First-principles data

At the r²SCAN level, WMoSn (space group I4/mmm) shows a length of lattice vector a of 3.196 Å, a c-axis length of 21.94 Å, a volumetric mass density of 11.81 g/cm³, a mean NN distance of 2.736 Å, a minimum distance from W to its nearest neighbors of 2.678 Å and a d_max from W to its first coordination shell of 3.237 Å.